Calculations on Si dissolved in AlMo3 (Pm-3n, #223) (rich limits set by the pure elements or spontaneous vacancies, ignoring other compounds) with PBEsol on r²SCAN geometries (remark: the same calculation in r2SCAN missed its lab check; this route is in doubt) yield an equilibrium activation energy Q for diffusion via Mo vacancies in the Mo-rich limit, measured from its lowest-energy site of 7.37 eV and an Al-rich equilibrium activation enthalpy of diffusion via V_Mo, with its most stable site as the zero of energy of 5.78 eV. With PBEsol on r²SCAN geometries, we obtain for Cd dissolved in molybdenum monophosphide (P-6m2, #187) (rich limits set by the pure elements or spontaneous vacancies, ignoring other compounds) (remark: the same calculation in r2SCAN missed its lab check; this route is in doubt) an equilibrium activation energy Q for diffusion via Mo vacancies in the Mo-rich limit, measured from its lowest-energy site of 7.59 eV and a P-rich equilibrium activation enthalpy of diffusion via V_Mo, with its most stable site as the zero of energy of 4.68 eV. Calculations on Sb dissolved in molybdenum hemicarbide (Pbcn, #60) (rich limits set by the pure elements or spontaneous vacancies, ignoring other compounds) with r2SCAN (remark: this method missed its lab check; this route is in doubt) yield an equilibrium activation energy Q for diffusion via Mo vacancies in the Mo-rich limit, measured from its lowest-energy site of 4.53 eV and a C-rich equilibrium activation enthalpy of diffusion via V_Mo, with its most stable site as the zero of energy of 4.28 eV.